DFT results

Within r2SCAN, monoclinic In2ScBN4 (C2/m) (remark: doubtful) is found to have a hole effective mass (harmonic mean over directions) of 0.643 m_e.

tetragonal SnIn2ZnN4 (I-4) was studied in mBJ, where its hole effective mass (harmonic mean over directions) equals 0.269 m_e.

Within WC, Ba3SSe2 (P-3m1) is found to have a hole effective mass (harmonic mean over directions) of 0.467 m_e.

Within rMGGAC, hexagonal Fr3TeS (P-6) is found to have a hole effective mass (harmonic mean over directions) of 1.526 m_e.

tetragonal Ga2Sc2YN5 (I4/mmm) was studied in SOGGA11, where its hole effective mass (harmonic mean over directions) equals 0.340 m_e.

monoclinic GaInCu2O4 (C2/m) was studied in r2SCAN (remark: doubtful), where its hole effective mass (harmonic mean over directions) equals 2.951 m_e.

monoclinic AlGa2B2P5 (Cm) was studied in r2SCAN+D3(BJ), where its hole effective mass (harmonic mean over directions) equals 0.381 m_e.

trigonal GaAsSiS (P3m1) was studied in LDA, where its hole effective mass (harmonic mean over directions) equals 0.271 m_e.

orthorhombic Sc2Lu2S3O4 (Amm2) was studied in r2SCAN, where its hole effective mass (harmonic mean over directions) equals 0.765 m_e, its maximum phonon frequency at Γ (simulation cell) equals 575.9 cm^-1 and its alloy formation enthalpy from the Amm2 parent compounds Lu4S3O4 and Sc4S3O4 equals -1.531 meV atom⁻¹.

Within vdW-DF2, monoclinic SnPbSSe (C2/m) (remark: doubtful) is found to have a hole effective mass (harmonic mean over directions) of 0.140 m_e.

Within PBEsol, monoclinic Mg2Ca2Sr2Sb2AsP (Cm) is found to have a hole effective mass (harmonic mean over directions) of 0.281 m_e, a Voigt–Reuss–Hill shear modulus of 26.14 GPa, a Hill-averaged Young's modulus of 64.50 GPa, a maximum phonon frequency at Γ (simulation cell) of 293.5 cm^-1, an alloy formation enthalpy from the Cm parent compounds Sr2Ca2Mg2AsP3 and Sr2Ca2Mg2Sb3As of 19.41 meV atom⁻¹ and an isotropic Poisson ratio (VRH) of 0.234.

tetragonal Al2SiS (I-42d) was studied in mBEEF, where its hole effective mass (harmonic mean over directions) equals 0.630 m_e.